DFT results

When a complex of a Ga vacancy and 3 added H near the a-Al2O3/a-InGaZnO4 interface (2.2 angstroms inside the InGaZnO4 (amorphous) from interface 1) is calculated with TASK (remark: one site in one model; one charge is only metastable; the glass itself may hold the carrier; includes a wider rearrangement of the stack; the same calculation in HSE06 missed its lab check), the +3/+2 CTL referenced to the VBM of amorphous InGaZnO4 is -0.42 eV.

When substitutional N on an O site near the amorphous SiO2/amorphous InGaZnO4 interface (interface 1, depth 1.3 Å into a-InGaZnO4, CN(Ga) = 1, CN(In) = 2) is calculated with HISS (remark: one site in one model; includes a wider rearrangement of the stack; a lower state of another sort isn't counted; not converged with the cell's size; an unsure charge correction; the same calculation in HSE06 missed its lab check), the +5/0 CTL referenced to the VBM of amorphous InGaZnO4 is 2.43 eV.

We ran hybrid DFT (HSE06) on interstitial O near the interface of amorphous HfO2 on amorphous InGaZnO4 (3.8 Å into the amorphous HfO2 from interface 1, bonded to 3 Hf at charge +2, bonded to 1 Ga + 2 Hf + 1 In at charge -2) (remark: one site in one model; the defect moves or rebonds away from this site; its depth differs with its charge; this method missed its lab check) and found that its 0/-2 CTL referenced to the VBM of amorphous InGaZnO4 is 2.01 eV, its E_c − E(0/-2), amorphous InGaZnO4 is 0.61 eV, its 0/-2 CTL referenced to the VBM of amorphous HfO2 is 1.70 eV and its E_c − E(0/-2), amorphous HfO2 is 3.85 eV.